Simulation summary

formula; case; theory; remark; shortest lattice parameter of the pseudocubic cell [Å]; second-longest pseudocubic lattice parameter [Å]; longest pseudocubic lattice constant [Å]
monoclinic (P21/c) Hf0.5Zr0.5O2 with Ga on 6.25% of the cation sites and compensating vacancies on 1.56% of the O sites; clamped to the polar phase's (111) plane at +2% biaxial strain, in its own lowest orientation, one quasi-random Hf15Zr15Ga2O63 cell; r²SCAN+rVV10; not checked against measurements; 4.953; 5.120; 5.284
Hf₀.₅Zr₀.₅O₂ in the tetragonal P42/nmc phase with 6.25% titanium substitution on the cation sublattice; -1% biaxial strain relative to the polar phase's (111) plane, lowest-energy orientation for this phase, one Hf₁₅Zr₁₅Ti₂O₆₄ SQS cell; DFT (r2SCAN); "not checked against measurements; the tetragonal cell is distorted, and is tetragonal only on average"; 5.086; 5.115; 5.260